Al1 B2 Bi1 O6 [R-3, no. 148] (carriers: electrons) was studied in HSE06 without spin-orbit coupling, at 300 K, where its n-type DOS effective mass m_d* from non-SOC HSE06 bands equals 7.29 m_e.
Ba2 O6 Sr1 U1 [P21/c, no. 14] (carriers: electrons) was studied in HSE06 without spin-orbit coupling, at 300 K, where its n-type DOS effective mass m_d* from non-SOC HSE06 bands equals 24.59 m_e.